Computed values

Formula, Space group, Method, Result
Au1 Hf2 V1, "P4/mmm, #123", WC, energy of formation -0.25 eV/atom
Ag1 K2 O4 Sb1, "I-4, #82", LDA, calculated band gap 0.56 eV
Cu1 Pt1 Rh1 Ta1, "F-43m, #216", r2SCAN, density of states within about 0.2 eV of the Fermi level 0.697 states/eV per atom; mean Fermi velocity 3.929 10⁵ m/s
Al1 B2 Ga2 P5, "R3m, #160", rVV10, volume 17.3 Å³/atom